First-principles data

* LaCp3 adsorbed on α-cristobalite SiO2(101) with 4.9 single silanols per nm², coverage 0.61 per nm², intact: ωB97M-V//r2SCAN+rVV10 (remark: the same calculation in r2SCAN+rVV10 missed its lab check) ΔE$_{ads}$ (negative means binding) -1.66 eV
* RhI$_{3}$ on Si-terminated RhSi(011) in the MnP structure, indexed with b < a < c: r2SCAN+rVV10//rev-vdW-DF2 (remark: the same calculation in rev-vdW-DF2 missed its lab check) binding energy to the surface (negative if bound) -5.46 eV, formation energy relative to Rh(s), HI(g) and H$_{2}$(g) -4.33 eV
* Si2H6 adsorbed on bare AlN(10-10), coverage 1.08 per nm², intact: rev-vdW-DF2//r2SCAN+rVV10 (remark: not checked against measurements; at best metastable, as a reacted form is lower in r2SCAN+rVV10) ΔE$_{ads}$ (negative means binding) -0.78 eV
* fluorine adatom on the bare monoclinic HfO$_{2}$ (001) facet, adsorbate surface density 0.95 × 10¹⁸ m⁻²: r2SCAN+rVV10 (remark: not checked against measurements; the surface is metastable, as it has a lower form; a bond of the surface opens) ΔE$_{ads}$ (negative means binding) -3.87 eV, energy of adsorption from half an isolated F$_{2}$ molecule -3.01 eV
* N$_{2}$ precursor or reactant on an unpassivated α-Al$_{2}$O$_{3}$(0001) surface, molecularly adsorbed at 0.73 per nm²: ωB97M-V//r2SCAN+rVV10 ΔE$_{ads}$ (negative means binding) -0.43 eV
* Al(N(CH3)2)2(iPr-amd) adsorbed on Al/Co-terminated CoAl(110), iPr-amd: N,N'-diisopropylacetamidinate: optB88-vdW//rev-vdW-DF2 (remark: the same calculation in rev-vdW-DF2 missed its lab check) binding energy to the surface (negative if bound) -2.14 eV, formation energy relative to Al(s), CH$_{4}$(g), NH$_{3}$(g) and H$_{2}$(g) 6.19 eV
* CO adsorbed on Mo(110) with an O precoverage of 6.2 nm⁻², supercell area of 1.12 nm²: rev-vdW-DF2 (remark: this method missed its lab check on clean surfaces) binding energy to the surface (negative if bound) -1.69 eV, change in adsorption energy relative to the clean surface (positive = weaker binding) 0.29 eV
* chlorine adatom on hydrogen-terminated silicon (100)-(2×1) with one hydrogen atom on each dimer atom, adsorbate surface density 0.85 × 10¹⁸ m⁻²: HSE06-D3//r2SCAN+rVV10 (remark: not checked against measurements; a bond of the surface opens) ΔE$_{ads}$ (negative means binding) -2.04 eV, energy of adsorption from half an isolated Cl$_{2}$ molecule -0.73 eV
* adsorbed SF$_{4}$ on hydroxylated anatase-TiO$_{2}$(001), 4.7 terminal OH/nm², molecularly adsorbed at 0.78 per nm²: ωB97M-V//r2SCAN+rVV10 (remark: not checked against measurements; the real surface's reconstruction is left out; at best metastable, as a reacted form is lower in r2SCAN+rVV10) ΔE$_{ads}$ (negative means binding) -0.48 eV
* C$_{2}$H$_{6}$ adsorbed on Si-terminated t-MoSi$_{2}$(112): r2SCAN+rVV10//rev-vdW-DF2 (remark: the same calculation in rev-vdW-DF2 missed its lab check) binding energy to the surface (negative if bound) -0.24 eV, reaction energy of formation from gaseous CH$_{4}$ and gaseous H$_{2}$ 0.56 eV
* atomic F adsorbed on bare monoclinic ZrO2(-111), coverage 0.75 per nm²: rev-vdW-DF2//r2SCAN+rVV10 (remark: not checked against measurements) ΔE$_{ads}$ (negative means binding) -3.12 eV, energy of adsorption from half an isolated F$_{2}$ molecule -1.94 eV
* CH$_{3}$CCH/Rh(111): optB88-vdW//rev-vdW-DF2 (remark: the same calculation in rev-vdW-DF2 missed its lab check) binding energy to the surface (negative if bound) -2.71 eV, reaction energy of formation from gaseous CH$_{4}$ and gaseous H$_{2}$ 2.06 eV
* Si(OEt)4 adsorbed on β-Si3N4(0001) with 6.0 F and 6.0 NH per nm², molecularly adsorbed at 0.67 per nm²: RPBE-D3//r2SCAN+rVV10 (remark: not checked against measurements) ΔE$_{ads}$ (negative means binding) -0.73 eV
* CO$_{2}$/Ru(10$\bar{1}$5): RPBE//rev-vdW-DF2 (remark: the same calculation in rev-vdW-DF2 missed its lab check) binding energy to the surface (negative if bound) -0.19 eV, formation energy relative to H$_{2}$O(g), CH$_{4}$(g) and H$_{2}$(g) 1.83 eV
* SiH2(NEt2)2 adsorbed on bare Ir(111), molecularly adsorbed at 0.63 per nm²: r2SCAN+rVV10 (remark: this method missed its lab check; at best metastable, as a reacted form is lower in r2SCAN+rVV10) ΔE$_{ads}$ (negative means binding) -1.68 eV
* H2O2 adsorbed on bare RuAl(110), coverage 1.00 per nm², intact: rev-vdW-DF2 (remark: the same calculation in r2SCAN+rVV10 missed its lab check; at best metastable, as a reacted form is lower in r2SCAN+rVV10) ΔE$_{ads}$ (negative means binding) -0.72 eV